Calculated properties

According to r2SCAN+rVV10, ZrO2, tetragonal, S.G. P42/nmc, 3.12% of cation sites occupied by Ge (unstressed, disorder represented by a single Zr31GeO64 quasirandom cell) has a volume per cation of 33.48 Å^3.

At the rev-vdW-DF2//r2SCAN+rVV10 level, the reaction HfCp(NMe2)3 → C11H22HfN3* + H* (by C-H scission; HfCp(NMe2)3 = (cyclopentadienyl)tris(dimethylamido)hafnium) at a full inhibitor layer of ethanol (bound by EtOH → C2H5O* + ½ H2; 4.7 per nm²) on clean Cu(111) surface (1.48 nm² of surface per supercell) (remark: not checked against measurements; the inhibitors move aside, over an unknown barrier) shows an apparent barrier (transition state vs. separated reactants) of 0.88 eV, a barrier height measured from the adsorbed state of 1.30 eV and a change in transition-state energy on inhibition, inhibited minus uninhibited, most favourable site on each surface of 1.22 eV.